{"formula": "LiTaO3", "sg": "R3c", "case": "LiNbO3-type structure, in hydrostatic tension", "xc": "r²SCAN", "min. Li-O distance at max. stress (neighbors defined at zero strain) [Å]": 2.15, "maximum Li–O bond length at peak stress (bonds as defined in the unstrained crystal) [Å]": 2.50, "min. Ta-O distance at max. stress (neighbors defined at zero strain) [Å]": 1.91, "maximum Ta–O bond length at peak stress (bonds as defined in the unstrained crystal) [Å]": 2.15}